First-principles data

| Crystal | Symmetry | Method | Result |
|---|---|---|---|
| TbCd3 | P63/mmc | r²SCAN | unscreened Drude ħω_p 4.33 eV; minimum Drude plasma frequency over polarization directions 4.19 eV; lowest plasmon energy ħω_pl 10.53 eV; localised surface plasmon Q factor (−ε1/ε2) for 633 nm light 0.62; αs (opaque sample) 34 %; visible light transmittance of a 10 nm film 30 % |
| Sc₃MgS₄ | I4/mmm | r²SCAN | unscreened Drude ħω_p 4.71 eV; minimum Drude plasma frequency over polarization directions 2.42 eV; lowest plasmon energy ħω_pl 2.48 eV; transparency window width above the plasmon energy 1.27 eV; localised surface plasmon Q factor (−ε1/ε2) for 633 nm light 1.7; αs (opaque sample) 38 % |
| Rh5ZnGa4 | P4/mmm | r²SCAN | unscreened Drude ħω_p 4.69 eV; minimum Drude plasma frequency over polarization directions 4.45 eV; lowest plasmon energy ħω_pl 19.39 eV; αs (opaque sample) 47 %; visible light transmittance of a 10 nm film 26 %; bandwidth of hyperbolic dispersion 0.00 eV |
| Sn₁₂Ni₄La | Im3̄ | r²SCAN | unscreened Drude ħω_p 3.45 eV; lowest plasmon energy ħω_pl 14.16 eV; localised surface plasmon Q factor (−ε1/ε2) for 633 nm light 0.19; αs (opaque sample) 33 %; visible light transmittance of a 10 nm film 13 %; average interband dielectric loss factor ε″ over the 800–2500 nm band 55 |
| MnCoGa2 | P4/mmm | r²SCAN | unscreened Drude ħω_p 4.76 eV; minimum Drude plasma frequency over polarization directions 4.32 eV; lowest plasmon energy ħω_pl 17.92 eV; αs (opaque sample) 48 %; visible light transmittance of a 10 nm film 28 %; bandwidth of hyperbolic dispersion 0.00 eV |
| IrLa₄S₃ | Cmmm | r²SCAN+rVV10 | unscreened Drude ħω_p 2.73 eV; minimum Drude plasma frequency over polarization directions 2.18 eV; lowest plasmon energy ħω_pl 11.92 eV; αs (opaque sample) 62 %; visible light transmittance of a 10 nm film 66 %; bandwidth of hyperbolic dispersion 0.00 eV |
| In3Ga4Sn | Pmmn | r²SCAN | unscreened Drude ħω_p 6.51 eV; minimum Drude plasma frequency over polarization directions 5.41 eV; lowest plasmon energy ħω_pl 12.42 eV; localised surface plasmon Q factor (−ε1/ε2) for 633 nm light 1.5; αs (opaque sample) 14 %; visible light transmittance of a 10 nm film 11 % |
| In₂Pd₄Sr | I4/mcm | r²SCAN | unscreened Drude ħω_p 4.63 eV; minimum Drude plasma frequency over polarization directions 4.04 eV; lowest plasmon energy ħω_pl 8.70 eV; localised surface plasmon Q factor (−ε1/ε2) for 633 nm light 0.50; αs (opaque sample) 38 %; visible light transmittance of a 10 nm film 36 % |